Computed values

According to HSE06, S on Ge's site next to S on Ge's site in diamond-cubic Ge (space group Fd-3m) (at the measured lattice, charge +2, D3d symmetry, local vibrational mode: the highest of 2, shared by the defect's S and S, 2-fold degenerate) has a vibrational wavenumber in the harmonic approximation using a cell with 64 sites and a single k point of 316 cm^-1. According to harmonic transition-state theory on r2SCAN+rVV10//rev-vdW-DF2, the reaction CH2CHCH* → CH2CCH* + H* on Al/Rh-terminated RhAl(110) precovered with 5.9 Al(CH3) per nm² (1.01 nm² cell) (remark: the same calculation in rev-vdW-DF2 missed its lab check on clean surfaces' barriers; an adsorbed state may be short-lived; the barrier may be far too high, as the path may not begin at the reactant's lowest pose; the layer rearranges into a higher form than its reference, and a lower one may exist; only an estimate, as no saddle converged) has a log10 k_b (s⁻¹ per site, unit coverages) at 300 °C of 4.6. At the level of a mean-field microkinetic model on rev-vdW-DF2 (worse than guessing on published processes), thermal ALD of Pt on Pt(111) from Pt(CH3)2(CO)2, then O3, then H2 (doses: 10 Pa for 2 s then 100 Pa for 10 s then 100 Pa for 10 s, with 5 s purges) (remark: this model missed its lab check; the model has no sink for the precursor's carbon, so any that stays limits growth; saturation is unsure, as dense layers rebuild the surface; self-limited growth) shows a net Pt GPC at 100 °C of 11 atoms/nm², a net Pt GPC at 200 °C of 8.4 atoms/nm², a net Pt GPC at 300 °C of 5.9 atoms/nm² and a net Pt GPC at 400 °C of 5.1 atoms/nm². According to r2SCAN+rVV10, a surface O atom (bonded to 2 Hf, and to Al of the adsorbate; 0.7 Å below the adsorbate-free surface's top heavy atom) beside the adsorbed product of the step O-H* + AlMe3 → O-AlMe2* + CH4 on HfO2(-111) (monoclinic, hydroxylated, 2.3 terminal OH nm⁻² + 2.3 bridging OH nm⁻²) (θ = 0.76 nm⁻²) (remark: the product may have lower forms) has a minimum bond distance r_min(O–Hf) of 2.04 Å, a maximum O–Hf bond length of 2.12 Å and an O–Al(ads) bond length of 1.77 Å.